1. slab model of the monoclinic Hf0.5Zr0.5O2 (001) surface (P21/c, free-standing, 6 cation layers), Hf and Zr on alternate atomic planes, top and bottom surfaces each with 1 O exchanged for 1 NH per 27 Å² cell: r²SCAN+rVV10 (remark: not checked against measurements; sensitive to the arrangement of H) magnitude of the difference between its faces' vacuum levels 0.13 eV, change in ionisation energy from the bare film (from the bulk band edge, mean of both faces) -1.00 eV
2. amorphous oxide with a metal composition of In:Ga:Zn = 2:1:2, O atom (bonded to 1 In, 1 Ga and 2 Zn at 1.85 to 2.19 Å), defect-free, melt-quenched sample 4: LAK on r²SCAN geometries (remark: such values missed their lab check; a learned potential made the glass) quadrupole coupling C_Q of ¹⁷O 2.67 MHz